Crystal; Space group; Case; Method; Remark; Result
Al2O3; C2/m; at 600 kelvin; r²SCAN; -; "ω at 50% κph accumulation 118 cm-1; ω at 90% κph accumulation 238 cm-1"
CoO2H; R-3m; holes; r2SCAN+U + SOC; -; "thermopower at 300 K for a doping level of 1e+18 cm⁻³ 751 μV K⁻¹; thermopower at 300 K for a doping level of 1e+19 cm⁻³ 553 μV K⁻¹; thermopower at 300 K for a doping level of 1e+20 cm⁻³ 355 μV K⁻¹; thermopower at 300 K for a doping level of 1e+21 cm⁻³ 158 μV K⁻¹"
CdZnSn2As4; I-4; n-type conduction; HSE06 + SOC; -; "thermopower at 600 K for a doping level of 1e+18 cm⁻³ -188 μV K⁻¹; thermopower at 600 K for a doping level of 1e+19 cm⁻³ -73 μV K⁻¹"
HfRuSi; P-62m; -; r²SCAN; "has imaginary modes; without LO-TO splitting"; highest phonon wavenumber at q = 0 (without LO–TO splitting) 403 cm-1